At the GGA-PBEsol level, In2Ga3As2Bi3 in Imm2, #44 shows a ΔH_f of 0.0 eV per atom.

At the DFT-LDA level, InZrSc5Sn in Amm2, #38 (remark: doubtful: it includes the strain energy of another functional's geometry) shows a ΔH_f of -0.4 eV per atom.

According to WC, Pb3HgS4 in Pmm2, #25 (remark: doubtful: it includes the strain energy of another functional's geometry) has a ΔH_f of -0.4 eV per atom.

According to DFT-LDA, TaB3 in R-3m, #166 (remark: doubtful: it includes the strain energy of another functional's geometry) has a ΔH_f of -0.6 eV per atom.

At the LAK level, K4Sn4As2SbP in Cm, #8 (remark: doubtful: it includes the strain energy of another functional's geometry) shows a ΔH_f of -0.4 eV per atom.

At the DFT-LDA level, MgCd2Sn2S5 in R-3m, #166 (remark: doubtful: it includes the strain energy of another functional's geometry) shows a ΔH_f of -0.7 eV per atom.

At the LAK level, MgGa2S4 (magnesium thiogallate) in R3m, #160 (remark: doubtful: it includes the strain energy of another functional's geometry) shows a ΔH_f of -1.0 eV per atom.

At the MS2 level, In6P4AsSb in P3m1, #156 (remark: doubtful: it includes the strain energy of another functional's geometry) shows a ΔH_f of -0.2 eV per atom.

According to r2SCAN meta-GGA, NiIr2Cu21 in P2/m, #10 has a ΔH_f of 0.0 eV per atom.

At the WC level, HfRuRhIn in P-43m, #215 (remark: doubtful: it includes the strain energy of another functional's geometry) shows a ΔH_f of -0.7 eV per atom.

At the WC level, cubic TiS2 in Fd-3m shows a ΔH_f of -1.5 eV per atom. Experimentally, TiS2 (A (low-temperature solid), P-3m1) has a formation enthalpy of -407.1 kJ/mol (298 K).

At the HSE06 hybrid DFT level, Nb6FeSb2 in P-62m (remark: doubtful: the reference from which the result counts may be unsound) shows a ΔH_f of -0.1 eV per atom.

According to AM05, ordered Hg0.5Mg0.5S in R3m, #160 has a ΔH_f of -0.8 eV per atom.

According to SevenNet-l3i5 (machine-learned potential), FePtNi in Amm2 (remark: doubtful: it relaxed to a cell whose proportions differ from the given one's by over 8%) has a ΔH_f of -0.2 eV per atom.

At the r2SCAN meta-GGA level, MgZnO2 in C2/m (remark: doubtful: it includes the strain energy of another functional's geometry) shows a ΔH_f of -2.3 eV per atom.

According to r2SCAN meta-GGA, Mn2IrCo2PdAl2 in Imma (remark: doubtful: it includes the strain energy of another functional's geometry) has a ΔH_f of -0.6 eV per atom.